Computed values

| formula | symmetry | case | functional | remark | result |
|---|---|---|---|---|---|
| Al2SeS | R3m | two-dimensional crystal, 1 layer thick | PBEsol+D3 | doubtful | CBM depth below vacuum 4.04 eV |
| SbGaSe2Te | R3m | Sb-site Pb, 1/7 substitution | PBE+D3 | - | electronic density of states near the Fermi level (within about 0.4 eV) 0.182 states/eV per atom |